When a surface Ru atom (bonded to 9 Ru, and to N of the adsorbate; 0.1 Å above the adsorbate-free surface's top heavy atom) beside intact adsorbed BuNH2 on bare Ru(0001) slab (0.99 nm⁻² coverage) is calculated with r2SCAN+rVV10, the shortest bond length Ru-Ru is 2.62 Å, the longest bond length Ru-Ru is 2.73 Å and the bond length Ru-N (to the adsorbate) is 2.21 Å.